Calculations on Ga3AlN4 (P3m1) with r2SCAN yield a bulk modulus of 201 GPa.